{"formula": "surface-hydroxylated m-ZrO₂(1̄11) (4.5 OH_br/nm²)", "case": "surface O atom (bonded to 3 Zr, and to Mo of the adsorbate; 1.1 Å below the adsorbate-free surface's top heavy atom) beside the adsorbed product of the step O-H* + MoO2Cl2 → O-MoO2Cl* + HCl, coverage 0.75 per nm²", "xc": "r2SCAN+rVV10", "remark": "the product may have lower forms", "minimum bond distance r_min(O–Zr) [Å]": 2.21, "O-Zr bond length (max) [Å]": 2.24, "r(O_surf–Mo_ads) [Å]": 2.14}